Computed values

InGaZnO₄ with an amorphous structure, In atom (bonded to 6 O; 3.29 Å from the defect) at interstitial H (charge -1; as H on metal; nearest metals Ga at 1.7 Å, Zn at 1.7 Å, Ga at 3.0 Å, In at 3.3 Å and Ga at 3.4 Å) by r²SCAN (remark: not checked against measurements; a learned potential made the glass; the structure isn't a minimum in HSE06; usually not the lowest form at this charge; without the cell's charged background, about 0.2 eV higher per unit of positive charge; with the core hole its sign may differ) => initial-state ΔBE(In 1s) vs. the In mean in the defect-free film -0.27 eV, initial-state In 1s core-level binding energy shift relative to the same atom in the defect-free structure -0.16 eV